We ran r2SCAN on Au substituting for Si in chalcopyrite magnesium silicon arsenide (25% Au-doped) and found that its cell parameter along the c axis is 11.18 angstrom, its mean dopant-site bond length (CN = 4) is 2.508 angstrom and its change in average atomic volume is 1.406 %. We ran HSE06 on P substituting for N (4-fold site) in Hf4N5 (space group I4/m) (site fraction 1/20) and found that its density of electronic states g(E) within roughly 0.4 eV on either side of the Fermi level is 0.161 states/eV per atom.